DFT results

formula, space group, method, density of states within about 0.4 eV of the Fermi level [states/eV per atom]
U2Cr3Si, P63/mmc, HSE06, 0.754